## MoCu<sub>2</sub>I<sub>6</sub> (R-3)
SOGGA results
magnetization M: 0.2 Bohr magnetons per atom

## RbZn2I5 (C2)
SOGGA results
cell volume per atom: 39 A^3/atom

## C<sub>7</sub>H<sub>13</sub>Cl<sub>2</sub>N (P2<sub>1</sub>2<sub>1</sub>2<sub>1</sub>), at 1 GPa
PBEsol+D3 results
computed E<sub>gap</sub>: 5.0 eV

## In2O3 (Cmc21), +3% biaxial strain in the (001) plane
r2SCAN results
E<sub>strain</sub>: 11.06 meV per atom
mean biaxial stress (tension positive): 3.018 GPa

## Ti<sub>3</sub>HfBa<sub>6</sub>O<sub>14</sub> (Amm2)
r2SCAN results
formation energy: -3.4 eV atom⁻¹

## ZrW<sub>2</sub>S<sub>5</sub>Te (P3m1)
r2SCAN+D3(BJ) results
bulk modulus K: 52 GPa

## Zn<sub>4</sub>SbP<sub>3</sub>Br<sub>4</sub> (Cm)
rev-vdW-DF2 results
cell volume per atom: 26 A^3/atom

## AlB2-type NbB<sub>2</sub>
r2SCAN results
DOS near E<sub>F</sub> (about ±0.2 eV): 0.325 states/eV per atom
mean carrier speed at the Fermi energy: 8.587 10⁵ m/s

## WGaInO<sub>6</sub> (P-31c), -1% uniaxial strain along [0001]
B3PW91 results
computed E<sub>gap</sub>: 4.4 eV

## ScPtAuCu (Pmmm)
PBEsol+SOC results
DOS near E<sub>F</sub> (about ±0.2 eV): 0.720 states/eV per atom
mean carrier speed at the Fermi energy: 3.210 10⁵ m/s

## YNi2In (P63/mmc)
MACE-MPA-0 (machine-learned potential) results
remark: without LO-TO splitting
maximum zone-center phonon frequency (no LO-TO splitting): 193 cm-1

## Zn<sub>2</sub>Cd<sub>3</sub>Te<sub>5</sub> (R3m)
SevenNet-l3i5 (machine-learned potential) results
formation energy: -0.5 eV atom⁻¹